Simulation summary

According to r2SCAN meta-GGA, AlAs (F-43m) with Mg replacing 1.56% of the Al atoms (3.4×10²⁰ cm⁻³) (neutral dopants arranged periodically, fixed undoped r2SCAN cell, without spin-orbit interaction) (remark: not checked against measurements) has a dopant scattering potential for holes (rms matrix element times cell volume, between states 0.48 Å⁻¹ apart and 0.13 eV from the band edge) of 41 eV Å³.
According to r2SCAN on r2SCAN+rVV10 geometries, a free-standing (112) film of 8 cation layers cut from tetragonal (P42/nmc) Hf0.5Zr0.5O2 (indexed on a 3.6 × 3.6 × 5.2 Å cell, Hf and Zr in alternate planes, with 5 H2O taken up on each face per 37 Å² cell) (remark: not checked against measurements; it may have no barrier to the lower form; only metastable) has an energy relative to the bulk monoclinic (P21/c) phase and free H2O at 0 K of -121.6 meV per cation.